Calculations on N on O's site next to N on O's site in InGaZnO4 (P2/m) (Ga and Zn ordered in rows, charge -1, spin 1/2, on the O site with 2 Ga and 2 Zn at a mean 2.03 Å and the O site with 2 Ga and 2 Zn at a mean 2.03 Å, about C1 symmetry, nucleus: O with 2 Ga at 1.87 to 2.19 Å and 2 Zn at 1.97 Å, 2.77 Å from the atom with the most spin) with HSE06 yield an isotropic ¹⁷O hyperfine coupling a of -13.7 MHz, an axial ¹⁷O hyperfine coupling b (A∥ = a + 2b) of -5.60 MHz, a net spin on the atom (in its Voronoi cell) of 0.030 electrons, a net s spin on the atom (in its PAW sphere) of 0.002 electrons and a net p spin on the atom (in its PAW sphere) of 0.026 electrons.
With HSE06, we obtain for a Ge–Nb defect pair (Ge_Zr–Nb_Zr) in monoclinic zirconium oxide (#14) (charge 0, spin 1/2, about C1 symmetry, nucleus: Zr with 7 O at 2.05 to 2.28 Å, 3.65 Å from the atom with the most spin) (remark: hardly checked against measurements for such a metal; this charge is never the stable one; the isotropic part is numerically unsure by about 3 MHz; the isotropic part lacks core polarization) an isotropic ⁹¹Zr hyperfine coupling a of -7.20 MHz.
With r²SCAN, we obtain for an excess nitrogen atom in a-Ru70Ta30 (cell average, transition state limiting the easiest long-range path) (remark: a learned potential made the glass) a distance from N to the nearest host atom of 1.97 Å and a coordination number of N of 6.
Calculations on the band of the wag of NH2 bonded to Mo and N (one mode per cell) at the reacting site after the step N2H4 → NHNH2* + H* (N2H4 dissociates at a bond to H) on Mo(110)-(2×1)-O surface, 0.5 ML O in threefold hollows (computational cell 1.1 nm² in area) with rev-vdW-DF2 (remark: not checked against measurements; the product may have lower forms) yield an infrared intensity (per cell, field normal to the surface) of 18 km/mol.
Calculations on Si-Si oxidation in the Si(SiH3)(OH)2-SiH3 silicon cluster model by HOCl(aq) (single-step oxidation in 1 M etchant, 3 extra water molecules treated explicitly) with ωB97M-V/SMD//B3LYP-D4 (remark: this method missed its lab check) yield a Gibbs energy of the reactant complex relative to the separated reactants (25 °C) of 22.1 kJ/mol, a Gibbs energy of the transition state relative to the separated reactants (2 Si-O bonds form, Si-Si breaks, O-Cl breaks and 2 H transfers, 25 °C) of 74.0 kJ/mol and a Gibbs energy of the product complex relative to the separated reactants (25 °C) of -464.3 kJ/mol.
Calculations on an O vacancy near the interface of SiO2 on relaxed Si0.25Ge0.75(001) (0.1 Å into the Si0.25Ge0.75 from interface 1, total charge 0, reaction: Si-Si + HF → Si-F + H-Si) with r²SCAN + transition-state theory with a kT/h prefactor (remark: one path at one site in one model; an end point may not be fully relaxed; the path dips below its start; not checked against measurements) yield a log10 of the zero-point-corrected forward rate per second (at 125 °C) of -7.1 and a log10 of the zero-point-corrected forward rate per second (at 400 °C) of 1.3.
With HSE06, we obtain for Br on the O site in zircon-type hafnium orthosilicate a distance from the Br atom to its nearest neighbour, Si (charge +1) of 2.16 Å, a displacement of the Br atom from the lattice site (charge +1) of 0.41 Å, a distance from the Br atom to its nearest neighbour, Hf (charge -1) of 2.44 Å and a displacement of the Br atom from the lattice site (charge -1) of 0.31 Å.
With HSE06, we obtain for interstitial H in amorphous In-Ga-Sn oxide (In:Ga:Sn = 4:1:1) (155-atom sample no. 3, Fermi level at the conduction band minimum, against ½H2) (remark: a learned potential made the glass; not checked against measurements; includes a lasting rearrangement of the glass) a formation energy at the most stable site (charge -1, as a hydroxyl beside two trapped electrons) of -0.18 eV.
Calculations on a Zr–O defect pair (Zr_Ga–O_i) in monoclinic gallia (-1 charge state, on the gallium site with 6 oxygen neighbors between 1.94 and 2.07 Å) with r²SCAN yield a Bader charge of Ga (one atom 2.9 Å from the defect's centre) of 1.91 e, a Bader charge of O (mean over 2 atoms 3.1 Å from the defect's centre, the lower in value of 2 sorts there) of -1.33 e, a Bader charge of O (one atom 3.1 Å from the defect's centre, the higher in value of 2 sorts there) of -1.27 e, a Bader charge of Ga (one atom 3.5 Å from the defect's centre) of 2.00 e, a Bader charge of O (mean over 2 atoms 3.5 Å from the defect's centre) of -1.31 e and a Bader charge of Ga (one atom 3.9 Å from the defect's centre) of 1.99 e.
Calculations on a freestanding (111)-oriented HfO2 thin film 6 cation layers thick, cut from the ferroelectric orthorhombic Pca2_1 phase (polar axis c, with 1 × (OH⁻ added on the positive face and H⁺ added on the negative face), doped with 1 Al for Hf and 1 interstitial H per 45 Å² cell, dopants in the outermost cation layer at the polarization's positive face) with LDA on r²SCAN+rVV10 geometries (remark: the same calculation in r2SCAN+rVV10 missed its lab check) yield a segregation energy from the film's middle (negative if favorable) of -1.411 eV per Al.
With r²SCAN ΔSCF on r²SCAN+rVV10 geometries, we obtain for a C atom (bonded to 3 H and Al; one of 2 alike) of intact adsorbed AlMe2(OiPr) on pristine monoclinic HfO2(001) (adsorbate coverage of 0.95 per nm²) (remark: its lab check passed, but had no case like this; the surface is metastable, as it has a lower form; at best metastable, as a reacted form is lower; a bond of the surface opens) a core-level C 1s binding energy (from the vacuum level of the adsorbate-free surface, calibrated to one measured line) of 288.49 eV.
Calculations on a C atom (bonded to 3 H and C; one of 3 alike) of intact adsorbed AlEt3 on NH2-terminated AlN(0001) with NH3 replacing NH2 on one in four of the top Al atoms (adsorbate coverage of 1.00 per nm²) with r²SCAN+rVV10 (remark: the slab has an unscreened polarization field) yield a shortest bond length C-H of 1.09 Å, a longest bond length C-H of 1.10 Å, a bond length C-C of 1.53 Å and a height above the adsorbate-free surface's top heavy atom of 3.1 Å.
With DD-RSH-CAM, we obtain for B on the Sn site in inverse spinel zinc orthostannate (#91) (remark: the carriers may be the host's own; a charge may not be stable; a further charge may be stable; this method missed its lab check) a highest stable charge of 3 e.
With r²SCAN, we obtain for a substitutional Cr dopant in cubic diamond (carbon) (spin magnetic moments of 2 and 1 μB in charge states 0 and -1, respectively) (remark: such values missed their lab check) an emission width at 0 K (electron capture at charge 0) of 0.12 eV and an emission width at 0 K (hole capture at charge -1) of 0.13 eV.
With RPBE on r²SCAN geometries, we obtain for Mo diffusing by the vacancy mechanism in Nb4N3 (#139) (Nb-site substitutional–vacancy pair, vacancy also on the Nb site) (remark: not checked against measurements) a solute-vacancy binding energy (positive if they attract) of 0.00 eV.
Calculations on a C atom (in C5H12CuNO; bonded to 3 H and N; 1.3 Å above the adsorbate-free surface's top heavy atom) of the adsorbed product of the step O-H* + Cu(dmap)2 → O-Cu(dmap)* + Hdmap (dmap = 1-dimethylamino-2-propoxo) on α-cristobalite SiO2(101) with 4.9 single silanols per nm² (coverage 0.61 per nm²) with PBEsol ΔSCF on r²SCAN+rVV10 geometries (remark: its lab check passed, but had no case like this; the product may have lower forms) yield a core-level C 1s binding energy (from the vacuum level of the adsorbate-free surface, calibrated to one measured line) of 291.70 eV.